tetragonal Ta2Cr (I4/mmm, no. 139)
functional: RPA@r2SCAN
formation energy from the elements: 0.0 eV per atom

monoclinic C7Cl5N (Pc, no. 7)
functional: HISS
calculated minimum direct band gap: 4.391 eV

Mg3Ag2P2Se (P4/mmm)
functional: r²SCAN
density ρ: 4.805 g cm⁻³
nearest-neighbor distance averaged over all atoms: 2.700 Å
lattice parameter along the a axis: 3.923 Å
c: 9.645 Å
mean bond length between the Se site and its 6 nearest neighbours: 2.706 Å

monoclinic H3PSe4 (Cm, no. 8)
functional: r2SCANh
calculated minimum direct band gap: 2.911 eV

6H-ZnS, +1.5% axial strain in the [11-20] direction
functional: Stillinger-Weber (force field)
total energy per atom referenced to zero strain: 0.805 meV atom⁻¹
uniaxial stress (tension positive): 0.912 GPa

Sn2Cr3Te8 (C2/m)
functional: PBEsol
mean atomic volume: 28 Å³ per atom

cubic CrGa (Pm-3m, no. 221), +1.6% axial strain in the [111] direction
functional: AM05
net spin moment: 0.0 μB per atom

orthorhombic GaBN2 (Aem2, no. 39), fixed AlBN2 cell
functional: rev-vdW-DF2
remark: doubtful
mh* (harmonic average over directions): 1.104 m_e

rhombohedral Pt (R-3m, no. 166), -2% equibiaxial strain in (0001)
functional: r²SCAN
average DOS within approximately ±0.2 eV of the Fermi level: 1.421 states/eV per atom
⟨vF⟩: 4.581 10⁵ m/s
total energy per atom referenced to zero strain: 17.45 meV atom⁻¹
mean in-plane normal stress in the tension-positive convention: -10.06 GPa

monoclinic CsRbCu4Cl4I2 (Pm, no. 6)
functional: HSE06
remark: doubtful
mh* (harmonic average over directions): 2.353 m_e

monoclinic ordered RuGe0.5Si0.5 (P21, no. 4)
functional: r²SCAN
shortest bond length from Ru to its first coordination sphere: 2.396 Å
longest Ru bond length in the first coordination shell: 2.964 Å

trigonal PbMg2Cl6 (P-31m, no. 162)
functional: BEEF-vdW
median energy of optical transitions: 9.010 eV

In2Al6AsPSb6 (Cm), -4.5% biaxial strain in the (001) plane
functional: HSE06
calculated bandgap: 0.5 eV

monoclinic MoTaNb2W4 (C2/m, no. 12)
functional: PBEsol
average DOS within approximately ±0.2 eV of the Fermi level: 0.468 states/eV per atom

trigonal SnTaSTe3 (P3m1, no. 156)
functional: LDA
average DOS within approximately ±0.2 eV of the Fermi level: 0.856 states/eV per atom

tetragonal Ni12Ag3Sn (P4/mmm, no. 123)
functional: PBEsol+DMFT
maximum dynamically screened moment of a d shell in the paramagnetic state: 0.455 Bohr magnetons
largest instantaneous d-shell magnetic moment: 1.029 Bohr magnetons
mass enhancement factor: 2.410